Simulation summary

- vacuum-separated HfO2 (111) slab containing 5 cation layers and constructed from the monoclinic structure (space group P21/c), 1 O per face in a 49 Å² surface unit cell, each replaced with 2 F: r2SCAN+rVV10 (remark: not checked against measurements) longitudinal surface stress along the 7.26 Å edge of the surface cell (negative if compressive) 4.36 N/m, surface stress perpendicular to the 7.26 Å cell edge (tensile positive) 2.48 N/m, absolute in-plane shear surface stress parallel to the 7.26 Å cell edge 0.88 N/m